Simulation summary

Au₆In (space group P4/mmm)
functional: r²SCAN
states at the Fermi level per eV per atom of its element (Au 5d): 0.084
states at the Fermi level per eV per atom of its element (In 5s): 0.18
states at the Fermi level per eV per atom of its element (In 5p): 0.35

Mg₃AuBi (space group P2₁/m)
functional: r²SCAN
states at the Fermi level per eV per atom of its element (Au 5d): 0.044
states at the Fermi level per eV per atom of its element (Bi 6s): 0.021
states at the Fermi level per eV per atom of its element (Bi 6p): 0.22

Y₄AgInO (space group Cmcm)
functional: r²SCAN
states at the Fermi level per eV per atom of its element (Y 4d): 0.25
states at the Fermi level per eV per atom of its element (Ag 4d): 0.017
states at the Fermi level per eV per atom of its element (In 5s): 0.004
states at the Fermi level per eV per atom of its element (In 5p): 0.13
states at the Fermi level per eV per atom of its element (O 2p): 0.010

Ca₂NiCu (space group Amm2)
functional: r²SCAN
states at the Fermi level per eV per atom of its element (Ca 3d): 0.25
states at the Fermi level per eV per atom of its element (Ni 3d): 0.38
states at the Fermi level per eV per atom of its element (Cu 3d): 0.065

ordered Ta₀.₅Nb₀.₅C (space group R3m)
functional: r²SCAN
states at the Fermi level per eV per atom of its element (Ta 5d): 0.095
states at the Fermi level per eV per atom of its element (Nb 4d): 0.12
states at the Fermi level per eV per atom of its element (C 2p): 0.021

Mg₄Pt₅In (space group P4/mmm)
functional: r²SCAN
states at the Fermi level per eV per atom of its element (Pt 5d): 0.18
states at the Fermi level per eV per atom of its element (In 5s): 0.038
states at the Fermi level per eV per atom of its element (In 5p): 0.29

ordered Ni₃Sb₀.₅As₀.₅ (space group P4/mmm)
functional: r²SCAN
states at the Fermi level per eV per atom of its element (Ni 3d): 0.95
states at the Fermi level per eV per atom of its element (Sb 5s): 0.042
states at the Fermi level per eV per atom of its element (Sb 5p): 0.45
states at the Fermi level per eV per atom of its element (As 4s): 0.045
states at the Fermi level per eV per atom of its element (As 4p): 0.55

La₂MgAlO₆ (space group R3̄)
functional: r²SCAN
states at the Fermi level per eV per atom of its element (La 5d): 0.051
states at the Fermi level per eV per atom of its element (La 4f): 0.019
states at the Fermi level per eV per atom of its element (Al 3p): 0.008
states at the Fermi level per eV per atom of its element (O 2p): 0.57

Ba₂Pd₅Pt₅ (space group Pmmm)
functional: r²SCAN
states at the Fermi level per eV per atom of its element (Ba 5d): 0.12
states at the Fermi level per eV per atom of its element (Pd 4d): 0.61
states at the Fermi level per eV per atom of its element (Pt 5d): 0.75

LaYPd₂ (space group Amm2)
functional: r²SCAN
states at the Fermi level per eV per atom of its element (La 5d): 0.77
states at the Fermi level per eV per atom of its element (La 4f): 0.085
states at the Fermi level per eV per atom of its element (Y 4d): 0.81
states at the Fermi level per eV per atom of its element (Pd 4d): 0.092

Y6Si2Te3S (space group C2/m)
functional: r2SCAN+rVV10
states at the Fermi level per eV per atom of its element (Y 4d): 0.54
states at the Fermi level per eV per atom of its element (Si 3p): 0.10
states at the Fermi level per eV per atom of its element (Te 5s): 0.002
states at the Fermi level per eV per atom of its element (Te 5p): 0.078
states at the Fermi level per eV per atom of its element (S 3p): 0.043

Ru5GaGe4 (space group P4/mmm)
functional: r²SCAN
states at the Fermi level per eV per atom of its element (Ru 4d): 0.28
states at the Fermi level per eV per atom of its element (Ga 4s): 0.029
states at the Fermi level per eV per atom of its element (Ga 4p): 0.089
states at the Fermi level per eV per atom of its element (Ge 4s): 0.060
states at the Fermi level per eV per atom of its element (Ge 4p): 0.075

Mg5Pt4Ge (space group P4/mmm)
functional: r²SCAN
states at the Fermi level per eV per atom of its element (Pt 5d): 0.25
states at the Fermi level per eV per atom of its element (Ge 4s): 0.066
states at the Fermi level per eV per atom of its element (Ge 4p): 0.40

Sc₄MgRh₃ (space group P4/mmm)
functional: r²SCAN
states at the Fermi level per eV per atom of its element (Sc 3d): 0.67
states at the Fermi level per eV per atom of its element (Rh 4d): 0.43

Hf₂PtGa₂ (space group P4/mbm)
functional: r²SCAN
states at the Fermi level per eV per atom of its element (Hf 5d): 0.54
states at the Fermi level per eV per atom of its element (Pt 5d): 0.14
states at the Fermi level per eV per atom of its element (Ga 4s): 0.010
states at the Fermi level per eV per atom of its element (Ga 4p): 0.095

Hf₄CoCuAs₂ (space group Pm)
functional: r²SCAN
states at the Fermi level per eV per atom of its element (Hf 5d): 0.70
states at the Fermi level per eV per atom of its element (Co 3d): 0.66
states at the Fermi level per eV per atom of its element (Cu 3d): 0.15
states at the Fermi level per eV per atom of its element (As 4s): 0.010
states at the Fermi level per eV per atom of its element (As 4p): 0.080

Y5CuZn4 (space group P4/mmm)
functional: r²SCAN
states at the Fermi level per eV per atom of its element (Y 4d): 1.26
states at the Fermi level per eV per atom of its element (Cu 3d): 0.099
states at the Fermi level per eV per atom of its element (Zn 3d): 0.021

TiVMoZn (space group P4mm)
functional: r²SCAN
states at the Fermi level per eV per atom of its element (Ti 3d): 0.83
states at the Fermi level per eV per atom of its element (V 3d): 1.22
states at the Fermi level per eV per atom of its element (Mo 4d): 0.47
states at the Fermi level per eV per atom of its element (Zn 3d): 0.020

Y₃RhAu (space group P2₁/c)
functional: r²SCAN
states at the Fermi level per eV per atom of its element (Y 4d): 0.85
states at the Fermi level per eV per atom of its element (Rh 4d): 0.18
states at the Fermi level per eV per atom of its element (Au 5d): 0.063

Y₄SnSb₂Se (space group P2/m)
functional: r2SCAN+rVV10
states at the Fermi level per eV per atom of its element (Y 4d): 0.17
states at the Fermi level per eV per atom of its element (Sn 5s): 0.001
states at the Fermi level per eV per atom of its element (Sn 5p): 0.24
states at the Fermi level per eV per atom of its element (Sb 5s): 0.001
states at the Fermi level per eV per atom of its element (Sb 5p): 0.090
states at the Fermi level per eV per atom of its element (Se 4p): 0.025

ZrRuZn11 (space group C2/m)
functional: r²SCAN
states at the Fermi level per eV per atom of its element (Zr 4d): 1.36
states at the Fermi level per eV per atom of its element (Ru 4d): 0.98
states at the Fermi level per eV per atom of its element (Zn 3d): 0.011

V₂MoMn (space group Fm3̄m)
functional: r²SCAN
states at the Fermi level per eV per atom of its element (V 3d): 0.47
states at the Fermi level per eV per atom of its element (Mo 4d): 0.21
states at the Fermi level per eV per atom of its element (Mn 3d): 0.31

ScZr₄Te₈ (space group R3̄m)
functional: r2SCAN+rVV10
states at the Fermi level per eV per atom of its element (Sc 3d): 0.54
states at the Fermi level per eV per atom of its element (Zr 4d): 1.08
states at the Fermi level per eV per atom of its element (Te 5s): 0.006
states at the Fermi level per eV per atom of its element (Te 5p): 0.11

La₂NiPtC (space group P4/mmm)
functional: r²SCAN
states at the Fermi level per eV per atom of its element (La 5d): 0.50
states at the Fermi level per eV per atom of its element (La 4f): 0.057
states at the Fermi level per eV per atom of its element (Ni 3d): 0.50
states at the Fermi level per eV per atom of its element (Pt 5d): 0.13
states at the Fermi level per eV per atom of its element (C 2p): 0.23